Computed values

- InGaZnO4 in the amorphous state, O atom (bonded to 1 In, 1 Ga and 1 Zn; 3.32 Å from the defect) at an O vacancy (charge 0; the missing O was bonded to 1 In and 3 Zn; nearest metals Zn at 1.7 Å, Zn at 1.9 Å, In at 2.0 Å, Zn at 2.5 Å and Ga at 3.5 Å): HSE06 on r2SCAN geometries (remark: such values missed their lab check; a learned potential made the glass; it may ionize in a larger cell) ¹⁷O QCC (C_Q) 4.73 MHz